Simulation summary

1. Nd5Bi3 [P63/mcm, No. 193]: r²SCAN+rVV10 density of states at the Fermi level with spin-orbit coupling 0.81 per eV per atom
2. Fe2TaSi [Cmcm, No. 63]: r²SCAN density of states at the Fermi level with spin-orbit coupling 0.63 per eV per atom, atomisation energy per atom including spin-orbit effects 5.66 eV per atom
3. Ba2PdAg3Sn4 [P-4m2, No. 115]: r²SCAN density of states at the Fermi level with spin-orbit coupling 0.50 per eV per atom
4. ordered ScSb0.5As0.25P0.25 [P2/m, No. 10]: r²SCAN density of states at the Fermi level with spin-orbit coupling 0.16 per eV per atom
5. TaNi2Pt8 [C2/m]: r²SCAN density of states at the Fermi level with spin-orbit coupling 0.93 per eV per atom, atomisation energy per atom including spin-orbit effects 5.57 eV per atom
6. ScPd6Pt [P4/mmm, No. 123]: r²SCAN density of states at the Fermi level with spin-orbit coupling 0.95 per eV per atom
7. BaGaSbF [P4/nmm, No. 129]: r²SCAN+rVV10 density of states at the Fermi level with spin-orbit coupling 0.17 per eV per atom
8. Y4SiSbTe2 [P2/m]: r²SCAN+rVV10 density of states at the Fermi level with spin-orbit coupling 0.26 per eV per atom
9. FePd2Au3 [P-1, No. 2]: r²SCAN density of states at the Fermi level with spin-orbit coupling 0.46 per eV per atom
10. ScHfPt4Si2 [Amm2, No. 38]: r²SCAN density of states at the Fermi level with spin-orbit coupling 0.28 per eV per atom, atomisation energy per atom including spin-orbit effects 6.13 eV per atom
11. Pt2Si [P-62m, No. 189]: r²SCAN density of states at the Fermi level with spin-orbit coupling 0.19 per eV per atom, atomisation energy per atom including spin-orbit effects 5.58 eV per atom
12. Pt2AuZn6 [Immm]: r²SCAN density of states at the Fermi level with spin-orbit coupling 0.28 per eV per atom
13. Ca2IrPdP2 [Pmc21, No. 26]: r²SCAN density of states at the Fermi level with spin-orbit coupling 0.59 per eV per atom
14. Rh2Ir [Immm, No. 71]: r²SCAN density of states at the Fermi level with spin-orbit coupling 1.03 per eV per atom, atomisation energy per atom including spin-orbit effects 5.67 eV per atom
15. Ag12Au3In [P4/mmm, No. 123]: r²SCAN density of states at the Fermi level with spin-orbit coupling 0.26 per eV per atom
16. Y2Pd2Sn [P4/mbm, No. 127]: r²SCAN density of states at the Fermi level with spin-orbit coupling 0.50 per eV per atom